Calculations on GaIn2Au (space group R3m) with r2SCAN yield a gold 5d occupation number per atom of 9.6, a centroid of the occupied Au 5d PDOS (EF = 0) of -5.13 eV, an indium 5s occupation number per atom of 1.2, a centroid of the occupied In 5s PDOS (EF = 0) of -5.39 eV, an indium 5p occupation number per atom of 1.9 and a centroid of the occupied In 5p PDOS (EF = 0) of -3.67 eV.
Calculations on ordered Sr0.5Ca0.5MgF4 (space group I-4) with r2SCAN yield a fluorine 2p occupation number per atom of 5.8 and a DOS-weighted average of E − E_VBM over occupied F 2p states of -1.08 eV.